{"formula": "Y3Au2Al7", "sg": "R-3m", "case": "Li substituting for Au, 16.7% Li", "xc": "WC", "density of states within about 0.4 eV of the Fermi level [states/eV per atom]": 0.377}
{"formula": "cubic YbNi4Au intermetallic", "sg": "#216", "case": "neutral nickel vacancy (V_Ni), 24-atom cell", "xc": "mBEEF", "remark": "4f moments left out", "density of states within about 0.4 eV of the Fermi level [states/eV per atom]": 0.796, "spin polarisation near the Fermi level [%]": -52.65, "largest spin moment on one atom [μB]": 0.648}
{"formula": "tetragonal Ca4AlSn3 intermetallic", "sg": "#140", "xc": "r2SCAN", "density of states within about 0.4 eV of the Fermi level [states/eV per atom]": 0.223}
{"formula": "L12 Pt3In", "case": "bismuth replacing indium (Bi_In), 1 in 8", "xc": "r2SCAN", "density of states within about 0.4 eV of the Fermi level [states/eV per atom]": 0.614}
{"formula": "tetragonal CoAgCu6 intermetallic", "sg": "#123", "case": "neutral cobalt-on-copper antisite defect (Co_Cu) (next to 4 Co and 8 Cu), 32-atom cell", "xc": "r2SCAN", "density of states within about 0.4 eV of the Fermi level [states/eV per atom]": 0.404, "spin polarisation near the Fermi level [%]": -30.06, "net spin moment of the cell [μB]": 8.681, "largest spin moment on one atom [μB]": 1.968}
{"formula": "Fe2CrCSn", "sg": "P4/mmm", "xc": "HSE06", "density of states within about 0.4 eV of the Fermi level [states/eV per atom]": 0.355, "spin polarisation near the Fermi level [%]": -31.11, "largest spin moment on one atom [μB]": 2.784}
{"formula": "Nb2Cr3Al", "sg": "R-3m", "case": "Sn substituting for Al, 1 in 4", "xc": "HSEsol", "density of states within about 0.4 eV of the Fermi level [states/eV per atom]": 0.419}
{"formula": "monoclinic Y6GeTe3Se2", "sg": "#12", "xc": "N12", "density of states within about 0.4 eV of the Fermi level [states/eV per atom]": 0.414}
{"formula": "tetragonal LaY14Zr intermetallic", "sg": "#123", "case": "neutral yttrium vacancy (V_Y) (site 5 of 5), 32-atom cell", "xc": "HSE06", "density of states within about 0.4 eV of the Fermi level [states/eV per atom]": 1.311}
{"formula": "YAlSi", "sg": "P31m", "case": "neutral Si vacancy (next to 3 Al and 6 Y), 27-atom cell", "xc": "LDA", "density of states within about 0.4 eV of the Fermi level [states/eV per atom]": 0.529}
{"formula": "CoPdNi4", "sg": "P4mm", "xc": "MS-B86bl", "density of states within about 0.4 eV of the Fermi level [states/eV per atom]": 1.038, "spin polarisation near the Fermi level [%]": -67.48, "largest spin moment on one atom [μB]": 1.940}
{"formula": "YPt2Al3", "sg": "P-3m1", "case": "neutral Y-on-Pt antisite, 54-atom cell", "xc": "HSE06", "density of states within about 0.4 eV of the Fermi level [states/eV per atom]": 0.299}